Simulation summary

At the SCAN+rVV10 level, Ga3AlN2Sb2 (Cm) (remark: doubtful) shows a D(E) averaged from about 0.2 eV below to about 0.2 eV above E_F of 0.166 states/eV per atom.